compound & system & theory & remark & result \\
\hline
a shorted capacitor of wurtzite Zn0.67Mg0.33O (0001) between C-ended TiC(111) electrodes & 8 cation planes thick, ordered alloy with zigzag chains of the rarer cation, rock-salt TiC strained to fit the film, single domain & LDA on r2SCAN+rVV10 geometries & the same calculation in HSE06 missed its lab check; the electrode is strained by up to 6.1%; an electrode reconstructed; an interface reacted; a band edge may be pinned at the Fermi level & electron barrier (interface that the polarization points away from) 1.14 eV; electron barrier (interface that the polarization points toward) 0.08 eV; hole barrier (interface that the polarization points away from) 0.55 eV; hole barrier (interface that the polarization points toward) 1.61 eV \\
4H-SiC(11-20) (rest of the surface covered with H) & reaction CH3Cl(g) → CH3* + Cl* (dissociative adsorption; CH3 goes to the C atom and Cl to the Si atom) at two bonded surface atoms (bare Si and bare C), lateral cell size 1.07 nm² & r2SCAN+rVV10 & charges from the smooth valence density & Bader charge of the reacting Si atom at the transition state 2.74 e; Bader charge of the reacting Cl atom at the transition state -0.57 e \\
Si₂H₆ on Co/Si-terminated CoSi(100) with 0.6 iPr-dad nm⁻² preadsorbed & 1.56 nm² cell, iPr-dad: 1,4-diisopropyl-1,4-diazabutadiene & rev-vdW-DF2 & it may split as it lands & net Bader charge on the adsorbate -0.13 e; work function change on adsorption 0.30 eV; highest harmonic wavenumber of the adsorbate 2057 cm-1 \\
a-InGaZnO (In:Ga:Zn = 5:1:3) & O atom (bonded to 2 In and 2 Zn; 2.99 Å from the defect) at an O vacancy (charge 0; the missing O was bonded to 4 In; nearest metals In at 1.8 Å, In at 1.9 Å, In at 1.9 Å, In at 3.6 Å and In at 3.7 Å) & LAK on r2SCAN geometries & such values missed their lab check; a learned potential made the glass & quadrupole coupling C_Q of ¹⁷O 2.20 MHz \\
the reaction Cu(P(CH3)3)(Cp)* → Cu(Cp)* + P(CH3)3* on Al-terminated θ-CuAl2(001) precovered with 15.9 Al per nm² & 1.83 nm² cell & harmonic transition-state theory on RPBE//rev-vdW-DF2 & may be too fast, as any rise to the separated fragments isn't counted & log10 of the reaction probability per collision from the gas (300 °C) -4.9 \\
amorphous Ga-Zn-O with Ga:Zn = 1:2 & O atom (bonded to 4 Zn; 2.73 Å from the defect) at an O vacancy holding two H (charge 0; as two H on metals; the missing O was bonded to 1 Ga and 3 Zn; nearest metals Ga at 1.8 Å, Zn at 2.1 Å, Zn at 2.2 Å, Zn at 3.1 Å and Zn at 3.2 Å) & DFT-r2SCAN & not checked against measurements; a learned potential made the glass; includes a lasting rearrangement of the glass; with the core hole its sign may differ & initial-state O 1s binding-energy shift (relative to its element's mean in the defect-free film) 0.06 eV; initial-state O 1s binding-energy shift (relative to the same atom without the defect) 0.21 eV \\
β-Si3N4(0001) with 6.0 NH2 and 6.0 NH per nm², after adsorbing 2.7 HF per nm² & reaction HF(g) → HF(surface, split or whole), 1.50 nm² cell & r2SCAN+rVV10 & not checked against measurements & mean reaction energy (from 1.3 per nm² up to this coverage) -1.05 eV \\
bare Si(001)-2×1 surface & reaction GeH3CH3(g) → GeH2CH3* + H* (dissociative adsorption) at facing atoms of two dimer rows (bare Si and bare Si), lateral cell area of 2.36 nm² & transition-state theory on rev-vdW-DF2//r2SCAN+rVV10 & r2SCAN+rVV10 missed its lab check on barriers; a state with two lone dangling bonds may have a lower, spin-polarized form; the saddle may be that of another motion & log10 of the rate of crossing the barrier in s⁻¹ (from the gas at 1 Torr, per free site, 600 °C) 4.1; log10 of the rate of crossing the barrier in s⁻¹ (from the gas at 1 Torr, per free site, 800 °C) 3.6; log10 of the rate of crossing the barrier in s⁻¹ (from the gas at 1 Torr, per free site, 1000 °C) 3.4; log10 of the rate constant of crossing the barrier in s⁻¹ (from the adsorbed state, 400 °C) 11.5; log10 of the rate constant of crossing the barrier in s⁻¹ (from the adsorbed state, 600 °C) 11.6; log10 of the rate constant of crossing the barrier in s⁻¹ (from the adsorbed state, 800 °C) 11.7 \\